Computed values

At the HSE06 level, an alpha′-Ag3In(111) slab [No. 221] (slab thickness = 9.6 Å) (remark: doubtful: it includes the strain energy of another functional's geometry) shows a surface energy of 0.67 J/m².